- amorphous InGaZnO4 of low density (4.75 g/cm³), O atom (bonded to 2 Ga and 1 Zn at 1.82 to 2.10 Å), defect-free, quenched sample 4: r²SCAN with semicore states (remark: such values missed their lab check; a learned potential made the glass) ¹⁷O quadrupole coupling constant (C_Q) 5.41 MHz